Computed values

HSE06 ΔSCF on r2SCAN+rVV10 geometries gives a Cl atom (in Cl3Hf; bonded to Hf, and to In of the surface; one of 2 alike) of reacted HfCl4 (split into Cl3Hf (on In and O) and Cl (on In)) on bare bixbyite In2O3(111) (coverage 0.56 per nm²) (remark: its lab check passed, but had no case like this; other products may be lower) a BE(Cl 2p3/2) relative to E_vac of the surface prior to adsorption (single-line experimental calibration) of 203.81 eV.